Computed values

## clean Si(100)-p(2×2) with buckled dimers, one impact of a neutral 25 eV Ar atom, θ = 0° from the surface normal, impact parameter b = 1.79 Å (Si, top layer) and 0.84 Å (Si, depth 1.4 Å), T_slab = 0 K, depth = 0 at the topmost host atom, negative above
r²SCAN molecular dynamics results
remark: one trajectory, not a mean
ΔE_pot(t = 420.7 fs): 8.19 eV
ΔE_pot(t = 462.7 fs): 8.88 eV